Task: estimate the HSE06 result for the Zn_Al–Y_Al pair in alpha-Al2O3 (charge +2, spin 3/2, about C1 symmetry, nucleus: O with 2 Al at 1.89 to 1.90 Å, 1 Zn at 2.05 Å and 1 Y at 2.12 Å, 2.61 Å from the atom with the most spin) (remark: the ground state is unsure).
Answer: isotropic part of the ¹⁷O hyperfine tensor -18.3 MHz, ¹⁷O dipolar hyperfine coupling T (A∥ = a_iso + 2T) -11.0 MHz, spin density integrated over the atom's Voronoi cell 0.218 electrons, s-projected spin magnetization within the atom's PAW sphere 0.008 electrons and atomic p spin population ρ_p (PAW sphere) 0.191 electrons

Q: What does HSE06 on r²SCAN geometries give for the O atom (of those within 4 Å) whose 1s level changes most at an O vacancy holding one H (charge -1; with two electrons trapped on metals) in amorphous In-Zn oxide (In:Zn = 1:3) (remark: such values missed their lab check; a learned potential made the glass; most sites may ionize in a larger cell; some sites aren't minima in HSE06; some sites include a lasting rearrangement of the glass; most sites are probably less stable than at charge +1)?
A: The absolute value of C_Q(¹⁷O), averaged over the 3 sites with 1 In + 3 Zn coordination is 2.60 MHz, the average absolute quadrupolar coupling constant C_Q of O-17, 3 sites bonded to 3 Zn is 4.10 MHz and the average absolute quadrupolar coupling constant C_Q of O-17, 5 sites bonded to 4 Zn is 2.49 MHz.

Task: estimate the r2SCAN result for an O atom (bonded to 4 Zn; 3.25 Å from the defect) at an O vacancy (charge 0; the missing O was bonded to 4 Zn; nearest metals Zn at 1.7 Å, Zn at 1.8 Å, Zn at 2.0 Å, Zn at 3.1 Å and Zn at 3.3 Å) in amorphous Ga-Zn oxide (Ga:Zn = 1:2) (remark: such values missed their lab check; a learned potential made the glass).
Answer: nuclear quadrupole coupling constant C_Q of ¹⁷O -1.42 MHz and asymmetry parameter of the nuclear quadrupole interaction 0.79

Task: estimate the LAK on r²SCAN geometries result for an O atom (bonded to 1 In and 2 Ga; 2.86 Å from the defect) at an O vacancy (charge 0; the missing O was bonded to 3 Ga; nearest metals Ga at 1.9 Å, Ga at 2.2 Å, Ga at 2.4 Å, Ga at 2.6 Å and Ga at 3.9 Å) in amorphous In-Ga oxide (In:Ga = 1:5) (remark: such values missed their lab check; a learned potential made the glass; the sign means little, as η is near 1).
Answer: nuclear quadrupole coupling constant C_Q of ¹⁷O 5.35 MHz

Task: estimate the RPBE-D3//r²SCAN+rVV10 result for SiMe3(NHSiMe3) adsorbed on α-cristobalite SiO2(101) with 4.9 F per nm² (coverage 0.61 per nm², intact) (remark: not checked against measurements).
Answer: adsorbate binding energy E_b (more negative = stronger binding) -0.56 eV

Task: estimate the PBE0-D3(BJ)//ωB97X-D3(BJ) result for the gas-phase dissociative ionization e⁻ + Sn(Me-amd)2 → Sn(Me-amd) + Me-amd⁺ (rearranged) + 2 e⁻ (Me-amd: N,N'-dimethylacetamidinato) (remark: not checked against measurements).
Answer: thermodynamic threshold energy at 0 K 11.17 eV

Q: What does harmonic transition-state theory on rev-vdW-DF2 give for the reaction Rh(Me-amd)(CO)2* → Rh(Me-amd)(CO)* + CO* on Rh(111) precovered with 10.2 H per nm² (1.57 nm² cell, Me-amd: N,N'-dimethylacetamidinate) (remark: this method missed its lab check on clean surfaces' barriers; may be too fast, as any rise to the separated fragments isn't counted)?
A: The common logarithm of the reaction probability per surface collision from the gas phase at 300 °C, layer blocking not included is 0.0.

Q: What does r²SCAN-D4/SMD//B3LYP-D4 give for the aqueous cleavage of the B-O bond of B(OH)F-OSi(OH)3 (a cluster model of borosilicate glass) by HF with HCl (3 further explicit waters, etchant at 1 mol/L, its parts already together, associative path) (remark: this method missed its lab check)?
A: The ΔG(separated reactants → reactant complex) at 25 °C is 8.5 kJ mol⁻¹, the ΔG at 25 °C from the separated reactants to the first transition state (B–F bond formation with hydrogen transfer) is 25.4 kJ mol⁻¹, the ΔG(INT1, adduct) at 25 °C relative to separated reactants is -4.6 kJ mol⁻¹, the ΔG(IM2) relative to isolated reactants (adduct, T = 25 °C) is -9.3 kJ mol⁻¹ and the Gibbs free energy of the product complex relative to the separated reactants at 25 °C is -4.7 kJ mol⁻¹.

Q: What does r2SCAN give for the V_Sb–Be_Ga pair in zincblende GaSb (F-43m) (charge 0, Cs symmetry, atom: the defect's Be, with 3 Sb as neighbours)?
A: The highest single-atom vibrational wavenumber with all other atoms frozen is 502 cm^-1, the middle principal Einstein frequency of the atom with the rest of the lattice held fixed is 501 cm^-1 and the single-atom vibrational frequency in the softest direction with all other atoms frozen is 251 cm^-1.

Q: What does r²SCAN on HSE06 geometries give for the Zr_Hf–Ti_Hf pair in monoclinic HfO2 (P21/c) (charge +1, spin 1/2, about C1 symmetry, nucleus: O with 3 Hf at 2.03 to 2.19 Å, 2.76 Å from the atom with the most spin)?
A: The spin density integrated over the atom's Voronoi cell is 0.054 electrons.

Task: estimate the rev-vdW-DF2 result for Ir(C2H4)2Cp adsorbed on Ir(111) precovered with 3.7 NH per nm² (1.61 nm² cell) (remark: this method missed its lab check on clean surfaces; the layer has a lower arrangement that the search missed; the search may have missed a lower arrangement of the layer; it binds differently on the clean surface).
Answer: adsorption energy difference from the bare surface (positive if weaker) 0.13 eV

Task: estimate the rev-vdW-DF2//r²SCAN+rVV10 result for the ligand transfer O* + SF4 → O-SF3* + F*, which hands F to a top Co atom (originally bonded to 5 O) on bare CoO(100) (1.42 nm² cell) (remark: not checked against measurements; a higher saddle may lie on the way; includes a rearrangement of the surface).
Answer: activation barrier in the reverse direction 0.44 eV

Q: What does LAK on r²SCAN geometries give for a Ga atom (bonded to 5 O; to 4 O without the defect; 2.59 Å from the defect) at interstitial H (charge -1; as a hydroxyl; nearest metals Ga at 2.4 Å, Ga at 2.6 Å, Ga at 2.6 Å, Ga at 2.7 Å and Ga at 2.8 Å) in Ga2O3 in the amorphous phase (remark: such values missed their lab check; a learned potential made the glass; metals trap two of the electrons; includes a lasting rearrangement of the glass)?
A: The NQCC C_Q for Ga-71 is 17.1 MHz.

Q: What does rev-vdW-DF2 give for the band of the bend of SiH bonded to four Si (mixed with the bend of GeH bonded to three Si; 2 modes per cell) at the reacting site before the step H* + H* → H2(g) (at an adatom and the nearest rest atom (Si-H and Ge-H)) on otherwise clean Si(111)-2×2 with adatoms (1.5 nm² cell) (remark: not checked against measurements)?
A: The integrated IR absorption intensity per cell, polarised along the surface normal is 0.0 km/mol.

Task: estimate the optB88-vdW//rev-vdW-DF2 result for SiH2I2* → SiHI2* + H* on CoSi2(111), Si-terminated, 6.3 CH2CHCH2 nm⁻² precoverage (1.12 nm² cell) (remark: the same calculation in rev-vdW-DF2 missed its lab check on clean surfaces' barriers; the surface itself rearranges; the layer rearranges into a higher form than its reference, and a lower one may exist; the search may have missed a lower arrangement of the layer; the barrier may be too low, as DFT didn't follow the whole path).
Answer: E_TS − E_IS, with the adsorbed reactant as initial state 1.86 eV and energy of the activated complex relative to the reactant in the gas phase 1.19 eV

Q: What does rev-vdW-DF2 give for SiI2 adsorbed on Ni-terminated δ-Ni2Si(100) (axes b < a < c) precovered with 13.4 Si per nm² (1.05 nm² cell) (remark: the surface itself rearranges)?
A: The nearest-neighbor distance from adsorbate Si to surface Si is 2.37 Å and the intra-adsorbate I–Si bond length is 2.52 Å.